Q: What does LDA give for a P substitutional on O (PO) (1-fold site) in Ag3AsO4 in R3c (1 in 16)?
A: The theoretical gap between the highest occupied and lowest unoccupied levels is 0.000 eV.

Q: What does TASK give for a Bi substitutional on Cd (BiCd) in BeCdGe2As4 in I-4 (1 in 5)?
A: The theoretical gap between the highest occupied and lowest unoccupied levels is 0.000 eV.

Q: What does OFR2 give for CaMgGe in Pnma?
A: The theoretical gap between the highest occupied and lowest unoccupied levels is 0.092 eV.

Q: What does optB86b-vdW give for an As substitutional on Te (AsTe) in KTlTe2 in I4/mcm (1 in 16)?
A: The theoretical gap between the highest occupied and lowest unoccupied levels is 0.026 eV.

Q: What does PBEsol give for a S substitutional on Cl (SCl) in Cs2OsO2Cl4 in I4/mmm (25% S)?
A: The theoretical gap between the highest occupied and lowest unoccupied levels is 0.282 eV.

Task: estimate the LAK result for a Sr substitutional on Mg (SrMg) (4-fold site) in Mg3BN3 in P4/mmm (1 in 12).
Answer: theoretical gap between the highest occupied and lowest unoccupied levels 0.092 eV

Task: estimate the LDA result for Ga2B3P5 in Imm2.
Answer: theoretical gap between the highest occupied and lowest unoccupied levels 0.117 eV

Q: What does HISS give for a Nb substitutional on Al (NbAl) (site 3 of 3) in Al4CO4 in Cmc21 (12.5% Nb)?
A: The theoretical gap between the highest occupied and lowest unoccupied levels is 2.297 eV and the total spin magnetic moment of the cell is 2 μB.